With DFT-HSE06, we obtain for the (10-11) face of Pt2PdGe4 (space group R-3m) (film 10.2 angstroms in thickness) (remark: doubtful: it includes the strain energy of another functional's geometry) an E_surf of 0.80 J/m^2.